Calculated properties

DFT-HSE06 gives a (100)-oriented HgBeS2 surface (Pna21, No. 33) (9.6 Å thick layer) an electron affinity of 3.84 eV.
r2SCAN+D4 predicts that a (010)-oriented ZnBeS2 surface (Cm, No. 8) (3.6 Å thick layer) has an electron affinity of 2.47 eV.
MGGAC predicts that a (11-20)-oriented GaBaGeH surface (P3m1, No. 156) (10.8 Å thick layer) has an electron affinity of 2.96 eV.
DFT-r2SCAN predicts that an atomically thin sheet of TiHfSSe3 (Pm, No. 6) (thickness 1 layer) has an electron affinity of 5.45 eV.
r2SCAN+rVV10 predicts that a (10-11)-oriented Zr2N2Se surface (P63/mmc, No. 194) (6.1 Å thick layer) has an electron affinity of 4.89 eV.
r2SCAN+rVV10 gives a sheet of Hf2ZrSnS8 (Pm) (1 layer) an electron affinity of 5.60 eV.
DFT-PBEsol gives a (10-10)-oriented TlRbI2 surface (R-3m, No. 166) (5.8 Å thick layer) (remark: doubtful: a label or description may not fit the structure that was computed) an electron affinity of 2.61 eV.
SG4 predicts that a thin (11-20)-oriented layer of CdBaOS (slab thickness of about 8 Å, indexed in the ordered cell, Ba atoms nearest the surface replaced with Pb) has an electron affinity of 2.91 eV.
HSE03 gives a sheet of SbAt3 (R-3) (1 layer) an electron affinity of 4.04 eV.
HISS gives the (11-20) surface of Cs3Rb2CuSb2 (R-3m) (12.5 Å film) an electron affinity of 1.60 eV.
DFT-HSE06 predicts that a (100)-oriented GaCd2AgSe4 surface (I-42m, No. 121) (6.0 Å thick layer) has an electron affinity of 4.24 eV.
DFT-r2SCAN gives a (001)-oriented FeKCl4 surface (P21/c, No. 14) (4.9 Å thick layer) an electron affinity of 5.30 eV.
DFT (LDA) predicts that a (100)-oriented ordered Hg0.8Zn0.2S surface (I-4m2, No. 119) (4.1 Å thick layer) has an electron affinity of 4.09 eV.
HSE12s gives a sheet of Hf2TiS4Se2 (C2/m) (1 layer) an electron affinity of 5.24 eV.
HISS gives the (001) surface of GdCrO3 (Pnma) (10.5 Å film) (remark: not the ground state) an electron affinity of 2.22 eV.
HLE17 gives a (10-10)-oriented SrBa2S3 surface (P-3m1, No. 164) (7.6 Å thick layer) an electron affinity of 2.72 eV.
DFT-PBEsol predicts that a (110)-oriented Sn2Pb3SeTe4 surface (I4/mmm, No. 139) (6.3 Å thick layer) has an electron affinity of 3.58 eV.
DFT-r2SCAN predicts that a (100)-oriented GaInAg2Te4 surface (I-42m, No. 121) (6.3 Å thick layer) has an electron affinity of 3.88 eV.
DFT-r2SCAN predicts that a (100)-oriented Sn3Au3K surface (Pmmn, No. 59) (4.7 Å thick layer) has an electron affinity of 3.44 eV.
r2SCAN+rVV10 gives an atomically thin sheet of GeSb2Te4 (Pbam, No. 55) (2-layer) an electron affinity of 3.96 eV.
r2SCAN+D3(BJ)-ATM+SOC gives a (11-20)-oriented GaCaLiF6 surface (P312, No. 149) (7.6 Å thick layer) an electron affinity of 2.66 eV.
DFT-r2SCAN predicts that a (100)-oriented PrSF surface (P4/nmm, No. 129) (3.9 Å thick layer) has an electron affinity of 4.61 eV.
HSE12s gives a (11-20)-oriented Zn4BeS3Te2 surface (R3m, No. 160) (5.9 Å thick layer) an electron affinity of 3.52 eV.
DFT-HSE06 gives a (11-20)-oriented TlLaSSe surface (R3m, No. 160) (4.3 Å thick layer) an electron affinity of 2.19 eV.
DFT-HSE06 gives a (100)-oriented PbCs2F2Cl2 surface (I4/mmm, No. 139) (9.7 Å thick layer) an electron affinity of 1.05 eV.
DFT (LDA) predicts that a (11-20)-oriented Ga3NPSb surface (P3m1, No. 156) (5.6 Å thick layer) has an electron affinity of 4.54 eV.
r2SCAN+D3(BJ) predicts that an atomically thin sheet of Sn2VS5Se (Cm, No. 8) (2-layer) (remark: doubtful) has an electron affinity of 6.22 eV.
DFT-HSE06 gives the (110) surface of Rb2PdF3Br (Amm2) (5.4 Å film) (remark: doubtful: the cells may differ in a second way, such as a distortion that only some of them made, so their differences needn't come from the stated change) an electron affinity of 2.67 eV.
DFT-PBEsol predicts that a (010)-oriented NbCuO3 surface (P-1, No. 2) (9.0 Å thick layer) has an electron affinity of 4.30 eV.
DFT-r2SCAN gives a (100)-oriented Al4InAs3Sb2 surface (C2, No. 5) (14.1 Å thick layer) (remark: doubtful: this method may have relaxed the cell to another structure than the given one) an electron affinity of 4.57 eV.
r2SCAN+D3(BJ) gives an atomically thin sheet of PoHgSe2 (C2/m, No. 12) (thickness 1 layer) an electron affinity of 3.77 eV.
optB86b-vdW predicts that an atomically thin sheet of Bi3Sb3S2Te7 (P1, No. 1) (2-layer) (remark: doubtful) has an electron affinity of 4.38 eV.